{"compound": "RuNa2Br6", "space_group": "R-3", "method": "r2SCAN+rVV10", "total magnetic moment per atom [Bohr magnetons per atom]": 0.22}
{"compound": "SrPbFeBiO6", "space_group": "F-43m", "method": "HSE06", "remark": "not the ground state", "total magnetic moment per atom [Bohr magnetons per atom]": 0.50}
{"compound": "Ti2Cd", "space_group": "P63/mmc", "method": "WC", "total magnetic moment per atom [Bohr magnetons per atom]": 0.53}
{"compound": "RhCuMnHf", "space_group": "F-43m", "method": "mBEEF", "total magnetic moment per atom [Bohr magnetons per atom]": 1.15}